First-principles data

| Formula | Space group | Functional | Remark | Energy of mixing from ScAlCl6 and ScAlBr6 in the R-3 structure [meV/atom] |
|---|---|---|---|---|
| ScAlBr4Cl2 | P-1 | PW91 | doubtful: it includes the strain energy of another functional's geometry | 7.566 |